the fcc Ni(111) surface (14.0 Å thick layer) was studied in MEAM (force field), where its surface energy γ equals 1.63 J m-2. In experiments on Ni (Fm-3m), the mean surface energy is 1.94 J/m² (at melting point, in vacuum, zero creep).

Within rVV10, a neutral Co-on-Te antisite in monoclinic CoTeBr (C2/m) (36-atom simulation cell) is found to have a M_tot per cell of 3 Bohr magnetons and a max. atomic spin moment ms of 1.862 Bohr magnetons.

Within hybrid DFT (HSE06), the hexagonal Hf2CSb(11-20) surface (P63/mmc) (5.1 Å thick layer) is found to have a WF of 3.96 eV.

Ag2Cu3Al (P2/m) was studied in DFT (r2SCAN), where its minimum interatomic distance equals 2.512 angstrom.

Within TASK, the (100) surface of PdAg3 (Pmmn) (11.6 Å film) is found to have a density of states N(E) averaged over approximately EF ± 0.2 eV of 0.237 states/eV per atom.

Within PET-OMat-S (machine-learned potential), a Hg dopant on a Ga site (site 1 of 3) in orthorhombic Sr2Au3CuGa4 (C222) (on 1 of 12 sublattice sites) is found to have an energy of substitution of 0.40 eV.

Al substituting for Ge in Heusler FeCo2Ge (Fm-3m) (1 in 8) was studied in DFT (PBEsol), where its density of states N(E) averaged over approximately EF ± 0.4 eV equals 1.041 states/eV per atom, its spin polarization near EF equals -63.80 %, its M_tot per cell equals 43.46 Bohr magnetons and its max. atomic spin moment ms equals 2.825 Bohr magnetons.

The (11-20) surface of Ni3Fe (R-3m) (3.7 Å film) was studied in HSE12s (remark: doubtful: the run may have ended in a false, metastable or unconverged electronic or spin state), where its WF equals 4.00 eV.

the monoclinic Cu2ZrS3(001) surface (C2/m) (12.8 Å thick layer) was studied in HISS, where its electron affinity equals 3.79 eV.

Within r2SCAN+D3(BJ)-ATM, a Sb dopant on a P site (4-fold site) in tetragonal Sr2Cu4GeP3 (P-4m2) (on 1 of 12 sublattice sites) is found to have an energy of substitution of 0.39 eV.

Within DD-r2SCANH, a neutral Pd self-interstitial in orthorhombic Rb2PdF3Cl (Amm2) (28-atom simulation cell) (remark: doubtful) is found to have a calculated largest gap near EF of 3.979 eV.

Within DFT (r2SCAN), the monoclinic KZrSe2F(010) surface (P21/m) (7.7 Å thick layer) is found to have a calculated smallest valence-to-conduction band gap at the same k-point of 2.368 eV.

the trigonal GaAl2N2P(11-20) surface (P3m1) (8.3 Å thick layer) was studied in DFT (PBEsol), where its electron affinity equals 4.26 eV.

Within vdW-DF3-opt2, the hexagonal ScCo6Ge4Si2(10-11) surface (P6/mmm) (11.2 Å thick layer) is found to have a WF of 5.08 eV.

the Hf2CSe MAX phase(11-20) surface (6.8 Å thick layer) was studied in DFT (PBEsol), where its surface energy γ equals 2.38 J m-2.

A sheet of Sn2PtS4Se2 was studied in rev-vdW-DF2 (remark: doubtful), where its ionization energy equals 6.18 eV.